DFT results

The reaction O-H* + Ru(EtCp)2 → O-Ru(EtCp)* + EtCpH (Ru(EtCp)2 = bis(ethylcyclopentadienyl)ruthenium) at a full inhibitor layer of trimethoxy(propyl)silane (bound by Si(nPr)(OMe)3 + H* → SiC5H13O2* + CH4O; 2.0 per nm²), less one molecule per cell, on non-crystalline TiO2 with 4.1 surface OH groups per square nanometer (1.46 nm² cell) was studied in HSE06-D3(BJ)//r²SCAN+rVV10 (remark: not checked against measurements; one patch of a glass that a learned potential made), where its transition-state energy (relative to the separated reactants) equals 0.94 eV, its activation barrier (from the adsorbed state) equals 2.04 eV, its shift of the transition-state energy by the inhibitor (inhibited less uninhibited surface, each at its best site) equals 0.60 eV, its reaction energy (from the separated reactants to the adsorbed products) equals -0.01 eV and its reaction energy (from the separated reactants to the separated products) equals 1.70 eV.

Within rev-vdW-DF2//r²SCAN+rVV10, the reaction Ru(EtCp)2 → C14H17Ru* + H* (by C-H scission; Ru(EtCp)2 = bis(ethylcyclopentadienyl)ruthenium) at a full inhibitor layer of butanethiol (bound by BuSH + OH* → C4H9S* + H2O; 5.7 per nm²) on wurtzite CoO(0001) with 5.7 bridging OH per nm² (a model of cobalt's native oxide) (1.40 nm² cell) (remark: not checked against measurements; from a constrained structure, not a true saddle; this method nearly closes the oxide's gap) is found to have a transition-state energy (relative to the separated reactants) of 6.33 eV, an activation barrier (from the adsorbed state) of 6.78 eV and a shift of the transition-state energy by the inhibitor (inhibited less uninhibited surface, each at its best site) of 6.13 eV.

Within rev-vdW-DF2//r²SCAN+rVV10, the reaction [C4H6O2]H* + RuO4 → [C4H6O2]ORuO2(OH)* at a full inhibitor layer of butanoic acid (bound by nPrCOOH → C4H7O2* + ½ H2; 6.1 per nm²) on clean Cu(111) (1.48 nm² cell) (remark: not checked against measurements; an unconfirmed saddle) is found to have a transition-state energy (relative to the separated reactants) of 0.70 eV.

The reaction hexyne → C6H10* (in which the surface's Si-N bond parts; hexyne = 3-hexyne) on amorphous Si3N4 with surface densities of 4.3 NH2 and 4.3 NH per nm² (1.16 nm² cell) was studied in HSE06-D3(BJ)//r²SCAN+rVV10 (remark: r2SCAN+rVV10 missed its lab check on barriers; its edge-sharing tetrahedra may be unusually reactive; one patch of a glass that a learned potential made; the reference surface relaxed to a lower form; the slab has a lower form; the surface rearranged as it relaxed), where its transition-state energy (relative to the separated reactants) equals 1.26 eV.

Within rev-vdW-DF2//r²SCAN+rVV10, the reaction HfCl4 → HfCl4* (between the inhibitors) at a full inhibitor layer of ethanol (bound by EtOH → C2H5O* + ½ H2; 5.7 per nm²) on clean Ru(0001) (1.57 nm² cell) (remark: not checked against measurements; the inhibitors move aside, over an unknown barrier; the top may be a constrained point on the way into the layer) is found to have a transition-state energy (relative to the separated reactants) of -0.04 eV and an activation barrier (from the adsorbed state) of 0.11 eV.

Within ωB97M-V//r²SCAN+rVV10, the reaction O-H* + MoOF4 → O-MoOF3* + HF at a full inhibitor layer of acetic acid (bound by AcOH + OH* → C2H3O2* + H2O; 3.4 per nm²) on non-crystalline SiO2 with 4.1 surface OH groups per square nanometer (1.45 nm² cell) (remark: not checked against measurements; one patch of a glass that a learned potential made; the slab has a lower form) is found to have a transition-state energy (relative to the separated reactants) of 0.81 eV, an activation barrier (from the adsorbed state) of 1.90 eV, a shift of the transition-state energy by the inhibitor (inhibited less uninhibited surface, each at its best site) of 1.23 eV, a reaction energy (from the separated reactants to the adsorbed products) of -0.29 eV and a reaction energy (from the separated reactants to the separated products) of 0.03 eV.

Within rev-vdW-DF2//r²SCAN+rVV10, the reaction [C4H9S]* + Ru(C6H6)(chd) → [C4H9S]Ru(C6H6)* + chd (Ru(C6H6)(chd) = (benzene)(1,3-cyclohexadiene)ruthenium) at a full inhibitor layer of butanethiol (bound by BuSH → C4H9S* + ½ H2; 5.6 per nm²) on clean TiN(100) surface (1.78 nm² cell) (remark: not checked against measurements; from a constrained structure, not a true saddle; its electronic state is in doubt; the reference layer relaxed to a lower form) is found to have a transition-state energy (relative to the separated reactants) of 5.54 eV and an activation barrier (from the adsorbed state) of 5.95 eV.

The reaction [C2H5O]* + MoCl5 → Cl* + [C2H5O]MoCl4 at a full inhibitor layer of ethanol (bound by EtOH + OH* → C2H5O* + H2O; 5.9 per nm²) on non-crystalline HfO2 with 6.7 surface OH groups per square nanometer (1.19 nm² cell) was studied in optB88-vdW//r²SCAN+rVV10 (remark: not checked against measurements; an unconfirmed saddle; one patch of a glass that a learned potential made), where its transition-state energy (relative to the separated reactants) equals 0.30 eV and its activation barrier (from the adsorbed state) equals 1.21 eV.

Within optB88-vdW//r²SCAN+rVV10, the reaction O-H* + MoF6 → O-MoF5* + HF on non-crystalline Ta2O5 with 4.7 surface OH groups per square nanometer (1.27 nm² cell) (remark: r2SCAN+rVV10 missed its lab check on barriers; a lower path may exist; a proton moves first, over the path's highest saddle; one patch of a glass that a learned potential made; other bonds change too; the slab has a lower form) is found to have a transition-state energy (relative to the separated reactants, after a proton's move) of -1.42 eV.

The reaction Si-H + CH3OH → Si-OCH3 + H2 of one molecule with one Si-H bond in hydrogenated amorphous silicon nitride (a-SiN:H, 20 at.% H, Si44N62H26 supercell) (at one 1.48 Å bond picked for a low transition state, with the attacked Si bonded to 1 H and 3 N, and the leaving H to 1 Si) was studied in rev-vdW-DF2 on r²SCAN+rVV10 geometries (remark: barely checked against measurements; the glass is a bond-switching model; probably about 0.2 eV too low, to judge by coupled cluster on molecules), where its transition-state energy (relative to the free gas and the empty glass) equals 0.68 eV and its activation barrier (from the molecule's lowest state beside the bond) equals 1.53 eV.

Within optB88-vdW//r²SCAN+rVV10, the reaction [C2H5O]* + Hf(NMe2)4 → NMe2* + [C2H5O]Hf(NMe2)3 (Hf(NMe2)4 = tetrakis(dimethylamido)hafnium) at a full inhibitor layer of ethanol (bound by EtOH → C2H5O* + ½ H2; 6.7 per nm²) on clean W(110) (1.48 nm² cell) (remark: not checked against measurements; an inhibitor lifts off the surface, over an unknown barrier; an unconfirmed saddle) is found to have a transition-state energy (relative to the separated reactants) of 1.66 eV and an activation barrier (from the adsorbed state) of 2.58 eV.

The reaction Al-N + NH3 → Al-NH2 + H-N of one molecule with one Al-N bond in non-crystalline AlN (mean over 2 typical bonds) was studied in PBE0-D3(BJ) on r²SCAN+rVV10 geometries (remark: barely checked against measurements; a learned potential made the glass; probably about 0.2 eV too low, to judge by coupled cluster on molecules; the search is unsure in glasses with a metal; many such bonds gave no path; the molecule may have easier ways to react; at some sites the attacked bond doesn't fully break; at some sites it includes a lasting rearrangement of the glass), where its transition-state energy (relative to the free gas and the empty glass) equals 3.24 eV.

Within r²SCAN on r²SCAN+rVV10 geometries, the reaction Si-O + NH3 → Si-NH2 + H-O of one molecule with one Si-O bond in amorphous silicon oxycarbide with 9% C and no H (modelled as Si42C10O64) (mean over 3 typical bonds) (remark: barely checked against measurements; the glass is a bond-switching model; probably about 0.2 eV too low, to judge by coupled cluster on molecules; at some sites the attacked bond doesn't fully break) is found to have a transition-state energy (relative to the free gas and the empty glass) of 1.77 eV.

The reaction O-[C6H15Si]* + MoCl5 → O-MoCl4* + [C6H15Si]Cl at a full inhibitor layer of butyl(dimethylamino)dimethylsilane (bound by SiMe2(nBu)(NMe2) + H* → SiC6H15* + C2H7N; 2.7 per nm²) on non-crystalline Al2O3 with 7.2 surface OH groups per square nanometer (1.11 nm² cell) was studied in HSE06-D3(BJ)//r²SCAN+rVV10 (remark: not checked against measurements; an unconfirmed saddle; one patch of a glass that a learned potential made; the slab has a lower form), where its transition-state energy (relative to the separated reactants) equals 1.01 eV and its activation barrier (from the adsorbed state) equals 1.73 eV.

The reaction O-H* + Ru(EtCp)2 → O-Ru(EtCp)* + EtCpH (Ru(EtCp)2 = bis(ethylcyclopentadienyl)ruthenium) at a full inhibitor layer of trimethoxy(propyl)silane (bound by Si(nPr)(OMe)3 + H* → SiC5H13O2* + CH4O; 2.0 per nm²), less one molecule per cell, on OH-terminated a-WO3 (4.1 OH/nm²) as a model for tungsten native oxide (1.46 nm² cell) was studied in rev-vdW-DF2//r²SCAN+rVV10 (remark: not checked against measurements; from a constrained structure, not a true saddle; one patch of a glass that a learned potential made), where its transition-state energy (relative to the separated reactants) equals 0.15 eV, its activation barrier (from the adsorbed state) equals 1.15 eV and its shift of the transition-state energy by the inhibitor (inhibited less uninhibited surface, each at its best site) equals 0.15 eV.

Within r²SCAN+rVV10, the reaction Si-F + H2O → Si-OH + HF of one molecule with one Si-F bond in 7 at.% F-doped silica glass (SiOF) modeled as Si36F8O68 (mean over 3 typical bonds) (remark: barely checked against measurements; the glass is a bond-switching model; probably about 0.2 eV too low, to judge by coupled cluster on molecules) is found to have a transition-state energy (relative to the free gas and the empty glass) of 0.87 eV and an activation barrier (from the molecule's lowest state beside the bond) of 1.22 eV.

Within HSE06-D3(BJ)//r²SCAN+rVV10, the etch step (*Ge)3GeCl + Cl(g) → (*Ge)2GeCl2 + *Ge• (Cl• breaking the Ge-Ge back bond) on Ge(111) with a full layer of Cl, one on each top Ge atom (1.25 nm² cell) (remark: this method missed its lab check on barriers; a barrierless path may exist; a lower path may exist; its electronic state is in doubt; semilocal DFT tends to lower or remove radicals' barriers; the saddle may be that of another motion; without the halogen atom's spin-orbit coupling) is found to have a transition-state energy (relative to the separated reactants) of 0.38 eV.

Within r²SCAN on r²SCAN+rVV10 geometries, the reaction Si-OH + HCl → Si-Cl + H2O of one molecule with one Si-OH bond in non-crystalline SiO2 with 1 mol of OH per 6 mol of Si (simulation cell Si36O75H6) (mean over 3 typical bonds) (remark: barely checked against measurements; the glass is a bond-switching model; probably about 0.2 eV too low, to judge by coupled cluster on molecules) is found to have a transition-state energy (relative to the free gas and the empty glass) of 1.22 eV and an activation barrier (from the molecule's lowest state beside the bond) of 1.31 eV.

Within r²SCAN+rVV10, the reaction [C4H12NSi]* + Ru(EtCp)2 → EtCp* + [C4H12NSi]Ru(EtCp)* (Ru(EtCp)2 = bis(ethylcyclopentadienyl)ruthenium) at a full inhibitor layer of bis(dimethylamino)dimethylsilane (bound by SiMe2(NMe2)2 + H* → SiC4H12N* + C2H7N; 2.3 per nm²) on hydroxylated m-ZrO2(-111) with 4.5 bridging OH/nm² (1.33 nm² cell) (remark: not checked against measurements; from a constrained structure, not a true saddle; the reference layer relaxed to a lower form) is found to have a transition-state energy (relative to the separated reactants) of 5.12 eV and an activation barrier (from the adsorbed state) of 5.71 eV.

The reaction Si-CH3 + H2S → Si-SH + CH4 of one molecule with one Si-CH3 bond in organosilicate glass (SiCOH) with two methyl groups to three Si (modelled as Si27C18O45H54) (at one 1.84 Å bond picked for a low product, with the attacked Si bonded to 3 O and 1 C, and the leaving C to 3 H and 1 Si at angles of 110°, 111° and 111° to the bond) was studied in rev-vdW-DF2 on r²SCAN+rVV10 geometries (remark: barely checked against measurements; the glass is a bond-switching model; probably about 0.2 eV too low, to judge by coupled cluster on molecules), where its transition-state energy (relative to the free gas and the empty glass) equals 2.53 eV and its activation barrier (from the molecule's lowest state beside the bond) equals 2.86 eV.

The reaction [C4H7O]* + Ru(EtCp)2 → EtCp* + [C4H7O]Ru(EtCp)* (Ru(EtCp)2 = bis(ethylcyclopentadienyl)ruthenium) at a full inhibitor layer of butanal (bound by butanal → C4H7O* + ½ H2; 5.9 per nm²), less one molecule per cell, on clean Mo(110) (1.54 nm² cell) was studied in rev-vdW-DF2//r²SCAN+rVV10 (remark: not checked against measurements; from a constrained structure, not a true saddle), where its transition-state energy (relative to the separated reactants) equals 5.81 eV and its activation barrier (from the adsorbed state) equals 6.42 eV.